## Fe6CoAl(32-51) surface (R-3m, No. 166)
DFT-r2SCAN results
surface energy per unit area: 2.60 J/m^2

## HgZn4TeSe4(010) surface (Imm2, No. 44)
DFT-r2SCAN results
surface energy per unit area: 0.26 J/m^2